Q: What does HSE06+D3(BJ) give for Ag1 Au1 S2 (C2/m) (+2% uniaxial strain along [100], other dimensions held)?
A: The energy relative to the unstrained cell is 1.257 meV/atom and the uniaxial stress, positive in tension is 0.990 GPa.

Q: What does PET-OMat-S+D3(BJ) (machine-learned potential) give for ordered Cs₀.₅RbK₀.₅S (P-4m2) (+1.2% uniaxial strain along [100])?
A: The energy relative to the unstrained cell is 0.324 meV/atom and the uniaxial stress, positive in tension is 0.214 GPa.

Task: estimate the GGA-PBEsol result for La1 Lu1 O6 Y2 (P3m1) (-0.5% biaxial strain in the (0001) plane).
Answer: energy relative to the unstrained cell 0.580 meV/atom and mean in-plane stress, positive in tension -1.361 GPa

Q: What does CHGNet 0.3.0 (machine-learned potential) give for Ga1 In2 N5 Y2 (R-3m) (-2.25% biaxial strain in the (10-10) plane, other dimensions held)?
A: The energy relative to the unstrained cell is 12.97 meV/atom and the mean in-plane stress, positive in tension is -7.590 GPa.

Q: What does GGA-PBEsol give for C3 Ca3 Se1 (P-6m2) (-0.75% uniaxial strain along [0001])?
A: The energy relative to the unstrained cell is 0.604 meV/atom and the uniaxial stress, positive in tension is -0.950 GPa.

Q: What does PET-OMat-S (machine-learned potential) give for ordered Sn₀.₅Si₀.₅O₂ (Cmmm) (+2% uniaxial strain along [001])?
A: The energy relative to the unstrained cell is 4.038 meV/atom and the uniaxial stress, positive in tension is 6.343 GPa.

Q: What does r2SCAN+D3(BJ) give for 4H-GaSe (+1% uniaxial strain along [11-20])?
A: The energy relative to the unstrained cell is 0.714 meV/atom and the uniaxial stress, positive in tension is 0.920 GPa.

Q: What does GGA-PBEsol give for Al1 O3 Y1 (P3m1) (-1% biaxial strain in the (0001) plane)?
A: The energy relative to the unstrained cell is 2.222 meV/atom and the mean in-plane stress, positive in tension is -2.993 GPa.

Q: What does PBEsol+D3(BJ) give for ordered BeS₀.₅Se₀.₅ (P-4m2) (-0.8% uniaxial strain along [110])?
A: The energy relative to the unstrained cell is 0.388 meV/atom and the uniaxial stress, positive in tension is -0.877 GPa.

Q: What does SCAN+rVV10 give for S2 Se4 Zr3 (P-3m1) (+2% biaxial strain in the (0001) plane, other dimensions held)?
A: The energy relative to the unstrained cell is 8.788 meV/atom and the mean in-plane stress, positive in tension is 2.826 GPa.

Q: What does GGA-PBEsol give for ordered In₀.₅Al₀.₅P₀.₅As₀.₅ (P3m1) (-4.5% uniaxial strain along [1-100])?
A: The energy relative to the unstrained cell is 14.62 meV/atom and the uniaxial stress, positive in tension is -4.156 GPa.

Q: What does r2SCAN+D3(BJ) give for O1-NiO₂ (P-3m1) (+4.5% shear strain between [11-20] and [0001])?
A: The energy relative to the unstrained cell is 0.641 meV/atom and the shear stress is 0.464 GPa.